Calculated properties

Crystal & Space group & System & Theory & Remark & Result \\
\hline
a-InGaZnO (In:Ga:Zn = 1:1:2) & - & In atom (bonded to 6 O at 2.13 to 2.29 Å), non-defective cell, melt-quench realization 8 & r²SCAN with semicore states & such values missed their lab check, which had only other elements; a learned potential made the glass & ¹¹⁵In quadrupole coupling C_Q (eQV_zz/h) 156 MHz \\
wurtzite AlN & P63mc & Ga on Al's site next to a vacancy of Al, charge -1, spin 1, about C1 symmetry, nucleus: N with 3 Al at 1.87 to 1.89 Å, with the most spin & r²SCAN on HSE06 geometries & in a test radical the isotropic part was over 25% off the all-electron value & a$_{iso}$(¹⁴N) 25.2 MHz; ¹⁴N anisotropic hyperfine constant b (A∥ = a + 2b) 17.5 MHz \\
reactant complex of the gas-phase protolysis NiCp2 + CH3C(O)OH → Ni(CH3C(O)O)Cp + CpH & - & triplet electronic state & r²SCAN-D4//ωB97X-D3(BJ) & not checked against measurements & H − H(separated reactants) at 298 K -19.7 kJ/mol \\
hydroxylated (001) surface of monoclinic ZrO$_2$ with 7.5 bridging OH groups per nm² & - & N atom (in C7H12HfNO; bonded to 2 C and Hf; accepting an H bond from O) of the adsorbed product of the step O-Hf(C5H5)(NMe2)2* + H2O → O-Hf(C5H5)(NMe2)(OH)* + HNMe2 (earlier: HfCp(NMe2)3 binds at O-H and loses NMe2 as HNMe2), coverage = 0.93/nm2 & r²SCAN ΔSCF on r²SCAN+rVV10 geometries & not checked against measurements; the product may have lower forms & core-level shift of N 1s, referenced to N bonded to 2 C and Hf in isolated HfCp(NMe2)3, mean of 3 such atoms -0.55 eV; initial-state part of the N 1s shift relative to N bonded to 2 C and Hf in gaseous HfCp(NMe2)3, a mean over 3 such atoms 0.37 eV; screening part of the nitrogen 1s chemical shift, ref. N bound to 2 C and Hf in gaseous (C5H5)Hf(NMe2)3, averaged over 3 such atoms -0.92 eV \\
the gas-phase ligand exchange WOF4 + Al(N(CH3)2)3 → WO(N(CH3)2)F3 + Al(N(CH3)2)2F & - & - & ωB97X-D3(BJ) & - & internuclear separation of the reacting W–F bond in the first reactant 1.85 Å; Mayer bond index for the W-F bond that reacts in the first reactant 1.02; q(W) (Hirshfeld, reactant 1) 1.01 e; separation between the Al and N atoms of the second reactant's reacting bond 1.78 Å; Al-N Mayer BO (reacting bond, reactant 2) 1.11; aluminum partial charge in reactant 2 (Hirshfeld scheme) 0.58 e \\
bare bixbyite In2O3(111) & - & C atom (bonded to O and 2 C) of intact adsorbed hexafluoroacetylacetone (enol), coverage 0.56 per nm² & r²SCAN ΔSCF on r²SCAN+rVV10 geometries & its lab check passed, but had no case like this & binding energy E$_b$ of the carbon 1s level with respect to the vacuum level of the surface without adsorbates (calibrated to one measured line) 291.78 eV \\
amorphous InGaZnO$_4$ surface at a coverage of 6.9 OH per nm² & - & C atom (in C6H14O2Ti; bonded to H, O and 2 C; one of 2 alike) of the adsorbed product of the step O-H* + O-Ti(OiPr)3* → (O)2Ti(OiPr)2* + iPrOH (earlier: Ti(OiPr)4 binds at O-H and loses OiPr as iPrOH), coverage = 0.86/nm2 & r²SCAN+rVV10 & one small patch, and a learned potential made the glass; the surface is metastable, as it has a lower form; the product may have lower forms & d(C–H) 1.10 Å; d(C–O) 1.42 Å; C-C bond distance 1.52 Å; vertical distance above the highest heavy atom of the adsorbate-free surface 3.1 Å \\
amorphous In-Ga-Zn oxide (In:Ga:Zn = 2:1:3) & - & Zn atom (bonded to 4 O; 3.91 Å from the defect) at an O vacancy with one H 3.6 Å away (charge -1; as H on metal; the missing O was bonded to 1 In, 2 Ga and 1 Zn; the metals nearest to the vacant site are Ga at 1.3 Å, In at 1.7 Å, Zn at 2.7 Å, Ga at 3.1 Å and Zn at 3.3 Å) & DFT-r2SCAN & such values missed their lab check; a learned potential made the glass; metals trap two of the electrons, and in HSE06 such forms are almost never as stable as charge +1 & ⁶⁷Zn quadrupole coupling C_Q (eQV_zz/h) 38.2 MHz; asymmetry η$_Q$ of the quadrupole coupling tensor 0.73 \\
0°-aligned MgCl$_2$-on-HfS$_2$ heterobilayer shifting laterally from AbC AbC to AbC BcA registry & - & stacking listed bottom to top, anions in uppercase, layers strained to a common in-plane lattice constant & rev-vdW-DF2 & not checked against measurements; this method probably binds layers somewhat too strongly & interlayer binding energy, AbC AbC stacking 14.73 meV/Å^2; sliding activation energy out of AbC AbC stacking 15.25 meV per unit cell; sliding barrier per area out of AbC AbC stacking 1.341 meV/Å^2; sliding activation energy out of AbC BcA stacking 6.29 meV per unit cell \\
BAs & F-43m, cubic & sheared along [110] on (001), cell otherwise free to relax & DFT-r2SCAN & - & τ$_{true}$(γ = 21%) 27.4 GPa; τ$_{true}$(γ = 24.5%) 29.2 GPa; τ$_{true}$(γ = 26.2%) 29.2 GPa; τ$_{true}$(γ = 26.7%) 29.1 GPa; τ$_{true}$(γ = 27.1%) 28.8 GPa; τ$_{true}$(γ = 27.6%) 28.4 GPa \\
the transition state of the gas-phase ligand exchange Ta(N(CH3)2)5 + BH3 → TaH(N(CH3)2)4 + BH2N(CH3)2 & - & singlet path, step 2 of 2 & ωB97X-D3(BJ) & - & modulus of the imaginary frequency ω‡ 127 cm⁻¹; net Hirshfeld charge on the first reactant moiety 0.19 e \\
aqueous-phase peracetic acid oxidation of the Si-Sn bond in a Si(OH)$_3$-SnH$_3$ cluster representing SiGeSn & - & microsolvated by 3 additional waters, etchant at 1 mol L⁻¹, alternative to the lowest-energy path found, oxidation in a single step & LC-ωPBE-D3(BJ)/SMD//B3LYP-D4 & this method missed its lab check & Gibbs free energy barrier at 25 °C (largest rise from the reactants or any preceding minimum) 80.3 kJ/mol \\